amorphous Si₃N₄ surface with 4.3 NH₂ nm⁻² and 4.3 NH nm⁻², reaction [C5H7O2]* + Hf(NO3)4 → NO3* + [C5H7O2]Hf(NO3)3 at a full inhibitor layer of acetylacetone (enol) (bound by Hacac + NH2* → C5H7O2* + NH3; 3.4 per nm²), 1.16 nm² cell by rev-vdW-DF2//r2SCAN+rVV10 (remark: not checked against measurements; a higher saddle may lie on the way; from a constrained structure, not a true saddle; its edge-sharing tetrahedra may be unusually reactive; one patch of a glass that a learned potential made; the slab has a lower form) => TS energy relative to separated reactants 2.96 eV, activation barrier relative to the adsorbed state 4.40 eV
amorphous SiO2 with 4.1 OH per nm², reaction O-H* + RuO4 → O-RuO3(OH)* at a full inhibitor layer of butylphosphonic acid (bound by BuPO3H2 + OH* → PC4H10O3* + H2O; 3.4 per nm²), less one molecule per cell,, 1.45 nm² cell by rev-vdW-DF2//r2SCAN+rVV10 (remark: not checked against measurements; an unconfirmed saddle; one patch of a glass that a learned potential made; the slab has a lower form) => TS energy relative to separated reactants 0.94 eV, activation barrier relative to the adsorbed state 1.39 eV, ΔETS = ETS(with inhibitor) − ETS(without inhibitor), best site on each surface 0.23 eV
bare W(110) slab, reaction [CH2O]* + HfCp(NMe2)3 → NMe2* + [CH2O]Hf(C5H5)(NMe2)2* (HfCp(NMe2)3 = (cyclopentadienyl)tris(dimethylamido)hafnium) at a full inhibitor layer of trimethoxy(propyl)silane (bound by Si(nPr)(OMe)3 → SiC5H13O2* + CH2O* + ½ H2; 2.0 per nm²), 1.48 nm² cell by rev-vdW-DF2//r2SCAN+rVV10 (remark: not checked against measurements; from a constrained structure, not a true saddle) => TS energy relative to separated reactants 2.32 eV, activation barrier relative to the adsorbed state 3.14 eV
hydrogenated amorphous SiCN with 39 atomic percent hydrogen (simulated as Si₃₆N₂₂C₂₈H₅₄), reaction Si-C + HCl → Si-Cl + H-C of one molecule with one Si-C bond, lowest found in a search over such bonds by rev-vdW-DF2 on r2SCAN+rVV10 geometries (remark: barely checked against measurements; the glass is a bond-switching model; probably about 0.2 eV too low, to judge by coupled cluster on molecules; the molecule may have easier ways to react) => TS energy (relative to the isolated molecule and bare glass) -0.06 eV
organosilicate glass (SiCOH) with one methyl group to each Si (modelled as Si22C22O33H66), reaction Si-O + NH3 → Si-NH2 + H-O of one molecule with one Si-O bond, at one 1.65 Å bond picked for a low transition state and for a low product, with the attacked Si bonded to 3 O and 1 C, and the leaving O to 2 Si at an angle of 128° to the bond by PBE0-D3(BJ) on r2SCAN+rVV10 geometries (remark: barely checked against measurements; the glass is a bond-switching model; probably about 0.2 eV too low, to judge by coupled cluster on molecules) => TS energy (relative to the isolated molecule and bare glass) 0.95 eV, ΔE‡ relative to the molecule's lowest minimum beside the bond 1.14 eV
a-Al₂O₃ slab with 7.2 surface OH per nm², reaction O-H* + Mo(PhEt)2 → O-Mo(PhEt)(PhEt·H)* (Mo(PhEt)2 = bis(ethylbenzene)molybdenum) at a full inhibitor layer of (dimethylamino)trimethylsilane (bound by SiMe3(NMe2) + H* → SiC3H9* + C2H7N; 2.7 per nm²), less one molecule per cell,, 1.11 nm² cell by optB88-vdW//r2SCAN+rVV10 (remark: not checked against measurements; one patch of a glass that a learned potential made; the slab has a lower form) => TS energy relative to separated reactants 0.36 eV, ΔETS = ETS(with inhibitor) − ETS(without inhibitor), best site on each surface 0.33 eV, reaction energy before product desorption, relative to the separated reactants -0.28 eV
clean (100)-oriented TiN surface, reaction [C2H3O2]* + RuCp2 → C5H5* + [C2H3O2]Ru(C5H5)* (RuCp2 = bis(cyclopentadienyl)ruthenium) at a full inhibitor layer of acetic acid (bound by AcOH → C2H3O2* + ½ H2; 5.6 per nm²), 1.78 nm² cell by optB88-vdW//r2SCAN+rVV10 (remark: not checked against measurements; from a constrained structure, not a true saddle) => TS energy relative to separated reactants 3.41 eV, activation barrier relative to the adsorbed state 4.04 eV
H₁₂Si₁₀₈ model of a-Si:H with 10% H, reaction Si-H + H2 → Si-H + H2 of one molecule with one Si-H bond, mean over 3 typical bonds by r2SCAN+rVV10 (remark: barely checked against measurements; a learned potential made the glass; some cells of the glass have a lower form; probably about 0.2 eV too low, to judge by coupled cluster on molecules) => TS energy (relative to the isolated molecule and bare glass) 2.45 eV